HSE06 on r²SCAN geometries run on low-density non-crystalline InGaZnO₄ (mass density 5.24 g/cm³), O atom (bonded to 1 In, 1 Ga and 2 Zn at 1.88 to 2.29 Å), defect-free, quenched sample 8 (remark: such values missed their lab check; a learned potential made the glass; the sign means little, as η is near 1) finished: oxygen-17 quadrupolar coupling C_Q = -1.73 MHz